Cu (Fm-3m), ordered alloy with Pb on 1 of 16 Cu sites, neutral Cu15Pb cell of symmetry Im-3m, in tension along [110], other stresses relaxed by RPBE (remark: not checked against measurements; earlier instabilities weren't tested) -> ideal tensile strength (first maximum of the true stress) 3.11 GPa, ε_eng at peak tensile stress 6.9 %, relative change in theoretical tensile strength σ_th vs. the pure host -29.9 %